First-principles data

amorphous multicomponent oxide with In, Ga and Zn cations in a mole ratio of 1:2:1, O atom (bonded to 3 Ga at 1.87 to 1.96 Å), quenched structure 7, no defects by r²SCAN with semicore states (remark: such values missed their lab check; a learned potential made the glass) => oxygen-17 quadrupolar coupling C_Q 5.99 MHz
germanium–germanium bond cleavage of GeH2(OH)–GeH3 by HF with H3O⁺ in water, modelling germanium, direct mechanism with no adduct intermediate, 3 additional explicit waters, preformed etchant complex at 1 mol/L by LC-ωPBE-D3(BJ)/SMD//B3LYP-D4 (remark: this method missed its lab check; ωB97M-V's barriers for Ge and SiGe are far above those from measured etch rates) => Gibbs free energy barrier at 25 °C (largest rise from the reactants or any preceding minimum) 169.5 kJ mol⁻¹, log10 k (Eyring, per bond, k in s⁻¹, 25 °C, 1 M preassociated etchant) -16.9
gaseous Fe(dmbd), name: (2,3-dimethylbutadiene)iron by G0W0@ωB97X-D3(BJ)//ωB97X-D3(BJ) (remark: not checked against measurements) => electron binding energy of occupied level 7, numbered downward from the highest with degenerate levels taken together 10.7 eV, electron binding energy of occupied level 8, numbered downward from the highest with degenerate levels taken together 10.8 eV, electron binding energy of occupied level 9, numbered downward from the highest with degenerate levels taken together 10.9 eV, electron binding energy of occupied level 10, numbered downward from the highest with degenerate levels taken together 11.0 eV, electron binding energy of occupied level 11, numbered downward from the highest with degenerate levels taken together 11.4 eV, electron binding energy of occupied level 12, numbered downward from the highest with degenerate levels taken together 11.9 eV
metathesis reaction RuHF4 + SiH4 → RuH2F3 + SiH3F in the gas phase by ωB97M-V//ωB97X-D3(BJ) (remark: not checked against measurements; spin-contaminated) => enthalpy of the doublet transition state relative to the separated reactants at 298 K 97.9 kJ mol⁻¹